Simulation summary

| Crystal | Space group | System | Method | Result |
|---|---|---|---|---|
| Sn$_{2}$Pt$_{2}$La | No. 139 | - | rev-vdW-DF2 | density of electronic states g(E) within roughly 0.2 eV on either side of the Fermi level 0.453 states/eV per atom |
| orthorhombic B19 nitinol | - | - | PBEsol | density of electronic states g(E) within roughly 0.2 eV on either side of the Fermi level 1.073 states/eV per atom; Fermi velocity averaged over the Fermi surface 2.791 10⁵ m/s |
| ZnIrMg | No. 38 | - | r²SCAN+SOC | density of electronic states g(E) within roughly 0.2 eV on either side of the Fermi level 0.262 states/eV per atom |
| cubic Laves phase Ni$_{2}$Sc | - | - | PBEsol | density of electronic states g(E) within roughly 0.2 eV on either side of the Fermi level 0.723 states/eV per atom; intraband plasma frequency ω$_{p}$ (isotropic average) 3.294 eV; mean ρ$_{0}$ × λ over crystal directions 14.60 10⁻¹⁶ Ω m² |
| TaZr$_{2}$HfN$_{4}$ | No. 10 | - | rMS-RPBEl | density of electronic states g(E) within roughly 0.2 eV on either side of the Fermi level 0.345 states/eV per atom |
| InAl3N2As2 | P3m1 | +3.6% shear strain between [1-100] and [11-20] | HSE06 | density of electronic states g(E) within roughly 0.2 eV on either side of the Fermi level 0.034 states/eV per atom; strain energy 2.715 meV per atom; shear stress 1.373 GPa |
| InMn | No. 191 | uniaxial strain ε = -2% along [11$\bar{2}$0] | MS1 | density of electronic states g(E) within roughly 0.2 eV on either side of the Fermi level 0.566 states/eV per atom; spin polarization around the Fermi energy -52.14 %; highest spin magnetic moment among all atomic sites 3.732 μ_B |
| WMo$_{2}$B$_{6}$ | No. 166 | - | HISS | density of electronic states g(E) within roughly 0.2 eV on either side of the Fermi level 0.243 states/eV per atom |